First-principles data

Y10In3Bi3 (P-62m) / DFT-PBEsol / density: 6.85 g/cm³ / energy above competing phases: -16 meV/atom / states at Fermi level: 0.72 per eV per atom
Ir₃Zn₅ (Cmmm) / DFT-r2SCAN / density: 13.73 g/cm³ / energy above competing phases: 49 meV/atom / cohesive energy: 3.82 eV/atom / states at Fermi level: 0.35 per eV per atom
Hg₃ZrSe₂Br₆ (P2₁/c) / r2SCAN+rVV10 / density: 6.20 g/cm³ / energy above competing phases: -11 meV/atom / cohesive energy: 2.80 eV/atom [lab value: Hg3ZrSe2Br6 (phase not stated): density 6.16 g/cm³ (calculated from lattice parameters, X-ray density)]
β-Ga2Se3 (Cc) / DFT-r2SCAN / density: 4.95 g/cm³ / energy above competing phases: -21 meV/atom / cohesive energy: 3.36 eV/atom [lab value: Ga2Se3 (phase not stated): cohesive energy 3.37 eV per atom (heats of formation)]
BaMnS2 (Pnma) / DFT-r2SCAN / density: 4.18 g/cm³ / energy above competing phases: -11 meV/atom / cohesive energy: 4.60 eV/atom [lab value: density 4.19 g/cm³ (SrZnO2 type, X-ray diffraction)]
Li4Mn3Fe(BO3)4 (P1) / r2SCAN+U / density: 3.36 g/cm³ / energy above competing phases: 3 meV/atom
Rb₂TcCl₆ (Fm-3m) / r2SCAN+rVV10 / density: 3.33 g/cm³ / energy above competing phases: -160 meV/atom / cohesive energy: 3.55 eV/atom
Sr₆Y₂Al₄O₁₅ (C2) / DFT-r2SCAN / density: 4.50 g/cm³ / energy above competing phases: -9 meV/atom / cohesive energy: 6.16 eV/atom
RbBa₂Bi₂O₇ (I4/mmm) / DFT-r2SCAN / density: 7.21 g/cm³ / energy above competing phases: 15 meV/atom / cohesive energy: 4.32 eV/atom / states at Fermi level: 0.10 per eV per atom
Mg₂SiO₄ (P-3m1) / DFT-r2SCAN / density: 3.20 g/cm³ / energy above competing phases: 66 meV/atom / cohesive energy: 5.79 eV/atom [lab value: Mg2SiO4 (forsterite, Pnma): density 3.222 g/cm³ (298 K, specific gravity)]
MnPdO₄ (P2₁/c) / DFT-r2SCAN / density: 6.36 g/cm³ / energy above competing phases: 22 meV/atom / cohesive energy: 4.32 eV/atom
double perovskite Ba₂ErNbO₆ / r2SCAN0 / density: 7.13 g/cm³ / energy above competing phases: -81 meV/atom
Co2GeO4 (Fd-3m) / DFT-r2SCAN / density: 5.88 g/cm³ / cohesive energy: 4.96 eV/atom
Cu2MgIn2S5 (C2221) / r2SCAN+rVV10 / density: 4.23 g/cm³ / energy above competing phases: 18 meV/atom / cohesive energy: 3.89 eV/atom
ilmenite-type CdSnO₃ / DFT-r2SCAN / density: 7.13 g/cm³ / energy above competing phases: 1 meV/atom / cohesive energy: 4.21 eV/atom [lab value: CdSnO3 (perovskite type, Pnma): density 7.615 g/cm³ (X-ray cell volume)]
Tl₃Pb₄Bi (Pmna) / r2SCAN+rVV10 / density: 11.36 g/cm³ / energy above competing phases: 28 meV/atom / cohesive energy: 2.75 eV/atom / states at Fermi level: 0.52 per eV per atom
Sc₄AlN₃ (P6₃/mmc) / DFT-r2SCAN / density: 3.76 g/cm³ / energy above competing phases: 38 meV/atom / cohesive energy: 5.99 eV/atom / states at Fermi level: 0.25 per eV per atom
BaZnBiAs (I4/mmm) / r2SCAN+rVV10 / density: 7.19 g/cm³ / energy above competing phases: 41 meV/atom / cohesive energy: 3.17 eV/atom / states at Fermi level: 0.12 per eV per atom
NaScCl4 (Pbcn) / DFT-r2SCAN / density: 2.28 g/cm³ / energy above competing phases: -2 meV/atom / cohesive energy: 4.03 eV/atom
HfZrMo₄ (F-43m) / DFT-r2SCAN / density: 9.99 g/cm³ / energy above competing phases: 1 meV/atom / cohesive energy: 5.91 eV/atom / states at Fermi level: 0.49 per eV per atom
zinc blende AlN / DFT-r2SCAN / density: 3.26 g/cm³ / energy above competing phases: 24 meV/atom / cohesive energy: 5.80 eV/atom [lab value: AlN (P63mc): cohesive energy 1113 kJ/mol (heats of formation); AlN (wurtzite, P63mc): density 3.26 g/cm³ (300 K)]
CaIrIn₄ (Pmma) / DFT-r2SCAN / density: 8.26 g/cm³ / energy above competing phases: -17 meV/atom / cohesive energy: 3.59 eV/atom / states at Fermi level: 0.21 per eV per atom
Mg₂HgZn₂Se₅ (I-4m2) / r2SCAN+rVV10 / density: 5.13 g/cm³ / energy above competing phases: 29 meV/atom / cohesive energy: 3.07 eV/atom
Ca₂HoZn₃ (P4/mmm) / DFT-r2SCAN / density: 5.21 g/cm³ / energy above competing phases: 22 meV/atom / states at Fermi level: 0.59 per eV per atom